Formula; System; Theory; Remark; Reaction enthalpy at 298 K [kJ/mol]
gas-phase reaction SiH3N(C(CH3)(NCH(CH3)2))(CH(CH3)2) → HiPr-amd + SiH2; HiPr-amd: N,N'-diisopropylacetamidine; ωB97M(2)//PBE0-D3(BJ); not checked against measurements; 269.4
gas-phase reaction Ga(NMe2)3 + H2S → Ga(NMe2)2(SH) + HNMe2; -; r2SCAN-D4//PBE0-D3(BJ); not checked against measurements; -58.8
gas-phase reaction Ru(dmbd)(CO)2 + C6H5OH → RuH(OC6H5)(dmbd)(CO)2; "second reactant: a molecular model of a phenolic hydroxyl; surface modeled: an oxidised carbon mask, or a resist; dmbd: 2,3-dimethylbutadiene"; PW6B95-D3(BJ)//ωB97X-D3(BJ) (ωB97X-V for some structures); not checked against measurements; 0.1
addition channel of the gas-phase WO2Cl2 + CH3OH reaction leading to WO(CH3O)(OH)Cl2; -; PW6B95-D3(BJ)//ωB97X-D3(BJ); not checked against measurements; -67.9